With r2SCAN meta-GGA, we obtain for Ge3S2Se4 in #164 a density of states within about 0.2 eV of the Fermi level of 0.131 states/eV per atom.
Calculations on CuPt-type AgPd with DFT (PBEsol) yield a density of states within about 0.2 eV of the Fermi level of 0.474 states/eV per atom, a mean Fermi velocity of 6.651 10⁵ m/s, a Drude plasma energy (mean over directions) of 6.457 eV, a Drude plasma energy (in the basal plane) of 6.722 eV, a Drude plasma energy (along c) of 5.891 eV and a resistivity times mean free path, ρλ (mean over directions) of 8.836 10⁻¹⁶ Ω m².
With HSEsol+SOC, we obtain for Pd3Cu in Pmm2 a density of states within about 0.2 eV of the Fermi level of 0.657 states/eV per atom and a mean Fermi velocity of 4.184 10⁵ m/s.
With BEEF-vdW, we obtain for AlBaPdZn2 in #44 (under an applied pressure of 2 GPa) a density of states within about 0.2 eV of the Fermi level of 0.553 states/eV per atom.
Calculations on In4N2PSb in #115 with DFT (PBEsol) yield a density of states within about 0.2 eV of the Fermi level of 0.258 states/eV per atom.
Calculations on AlCoIrZr in #216 (+2.4% biaxial strain parallel to (001)) with r2SCAN meta-GGA yield a density of states within about 0.2 eV of the Fermi level of 0.267 states/eV per atom, a mean Fermi velocity of 4.738 10⁵ m/s, a spin polarisation near the Fermi level of 99.49 %, a largest spin moment on one atom of 1.350 μB, an energy relative to the unstrained cell of 14.39 meV/atom and a mean in-plane stress, positive in tension of 6.224 GPa.
With HSE12, we obtain for CN3Ta4 in #10 a density of states within about 0.2 eV of the Fermi level of 0.228 states/eV per atom.
With r2SCAN meta-GGA, we obtain for NiTi in P21/m (-2% uniaxial strain along [100]) a density of states within about 0.2 eV of the Fermi level of 0.497 states/eV per atom, a mean Fermi velocity of 2.586 10⁵ m/s, an energy relative to the unstrained cell of 2.467 meV/atom and a uniaxial stress, positive in tension of -2.742 GPa.
Calculations on TiPdIn in Cmcm with DFT-LDA yield a density of states within about 0.2 eV of the Fermi level of 1.034 states/eV per atom, a spin polarisation near the Fermi level of -3.68 % and a largest spin moment on one atom of 0.166 μB.
With DFT-LDA, we obtain for Ge2Si3Sn in #156 (uniaxially strained by -2.4% along [0001]) a density of states within about 0.2 eV of the Fermi level of 0.052 states/eV per atom.
With WC, we obtain for Co5NiTi in #123 (at the lattice parameters of TiNiPt5) (remark: doubtful) a density of states within about 0.2 eV of the Fermi level of 1.642 states/eV per atom, a spin polarisation near the Fermi level of -82.97 % and a largest spin moment on one atom of 1.661 μB.
Calculations on AlC2Hf in #123 (uniaxially strained by -2.4% along [001]) with MS0 yield a density of states within about 0.2 eV of the Fermi level of 0.554 states/eV per atom, a mean Fermi velocity of 4.756 10⁵ m/s, an energy relative to the unstrained cell of 5.695 meV/atom and a uniaxial stress, positive in tension of -6.806 GPa.
With DFT (PBEsol), we obtain for CaGa2Pt2Sr in #164 a density of states within about 0.2 eV of the Fermi level of 0.576 states/eV per atom, a Drude plasma energy (mean over directions) of 5.319 eV, a Drude plasma energy (in the basal plane) of 6.278 eV, a Drude plasma energy (along c) of 2.458 eV, a resistivity times mean free path, ρλ (mean over directions) of 12.84 10⁻¹⁶ Ω m² and a resistivity times mean free path, ρλ (in the basal plane) of 9.470 10⁻¹⁶ Ω m².
Calculations on Cu3AsTe2Se2 in C2 (+3% uniaxial strain along [001]) with r2SCAN meta-GGA yield a density of states within about 0.2 eV of the Fermi level of 0.306 states/eV per atom, an energy relative to the unstrained cell of 2.886 meV/atom and a uniaxial stress, positive in tension of 1.324 GPa.
Calculations on AuZn3Zr4 in #123 with r2SCAN meta-GGA yield a density of states within about 0.2 eV of the Fermi level of 0.582 states/eV per atom.
With DFT-LDA, we obtain for PdPt in #194 (at the lattice parameters of PtAu) a density of states within about 0.2 eV of the Fermi level of 2.038 states/eV per atom and a mean Fermi velocity of 2.791 10⁵ m/s.
With DFT (PBEsol), we obtain for P2Sb2ScTi3 in #156 a density of states within about 0.2 eV of the Fermi level of 0.633 states/eV per atom, a shear modulus (Hill average) of 62.51 GPa, a Young's modulus (Hill average) of 158.5 GPa, an elastic constant C11 of 163.2 GPa, an elastic constant C12 of 77.23 GPa and an elastic constant C13 of 90.75 GPa.
With DFT (PBEsol), we obtain for Ba2NbO6Zr in #225 a density of states within about 0.2 eV of the Fermi level of 0.206 states/eV per atom, a shear modulus (Hill average) of 92.54 GPa, a Young's modulus (Hill average) of 235.9 GPa, an elastic constant C11 of 338.7 GPa, an elastic constant C12 of 92.06 GPa and an elastic constant C44 of 76.25 GPa.
With DFT-LDA, we obtain for TiRuCuSn in I-4m2 (on the lattice of TiRuIrSn) a density of states within about 0.2 eV of the Fermi level of 1.010 states/eV per atom and a mean Fermi velocity of 1.735 10⁵ m/s.
Calculations on Al3Pd2Sr in #191 with SG4 yield a density of states within about 0.2 eV of the Fermi level of 0.600 states/eV per atom.
Calculations on Zr3Cu2 in I4/mmm with r2SCAN+SOC yield a density of states within about 0.2 eV of the Fermi level of 0.738 states/eV per atom.
With r2SCAN+D3(BJ)+SOC, we obtain for AuGe2Zr in #129 (at the lattice parameters of ZrCuGe2) a density of states within about 0.2 eV of the Fermi level of 0.374 states/eV per atom.
With HSE06 hybrid DFT, we obtain for L12 AgPd3 a density of states within about 0.2 eV of the Fermi level of 0.759 states/eV per atom.
With TM, we obtain for MgPPt5 in #123 a density of states within about 0.2 eV of the Fermi level of 0.404 states/eV per atom.
Calculations on Al5BiP3Sb in #160 with LDA+SOC yield a density of states within about 0.2 eV of the Fermi level of 0.084 states/eV per atom.
With optB86b-vdW, we obtain for AlGe in #2 a density of states within about 0.2 eV of the Fermi level of 0.045 states/eV per atom.
With TM, we obtain for rutile-type tungsten(IV) oxide (-0.5% biaxial strain parallel to (100)) a density of states within about 0.2 eV of the Fermi level of 0.244 states/eV per atom, an energy relative to the unstrained cell of 0.697 meV/atom and a mean in-plane stress, positive in tension of -1.798 GPa.
With HISS, we obtain for Ag2BiNi3 in #187 (at the lattice parameters of Ni3In2Bi) a density of states within about 0.2 eV of the Fermi level of 0.432 states/eV per atom.
Calculations on AlNb2C2 in Immm (on the lattice of ZrNb2C2) with r2SCAN meta-GGA yield a density of states within about 0.2 eV of the Fermi level of 0.477 states/eV per atom.
With v2-sregTM, we obtain for LaScNiCu in Amm2 (on the lattice of LaYNiCu) a density of states within about 0.2 eV of the Fermi level of 0.956 states/eV per atom.
With r2SCAN meta-GGA, we obtain for AsGa2InSb2 in #156 (-1.5% biaxial strain parallel to (10-10)) a density of states within about 0.2 eV of the Fermi level of 0.046 states/eV per atom, an energy relative to the unstrained cell of 4.291 meV/atom and a mean in-plane stress, positive in tension of -1.624 GPa.
With HSE12s, we obtain for C15 Co2Nb (uniaxially strained by +3% along [111]) a density of states within about 0.2 eV of the Fermi level of 0.647 states/eV per atom, an energy relative to the unstrained cell of 4.983 meV/atom and a uniaxial stress, positive in tension of 3.348 GPa.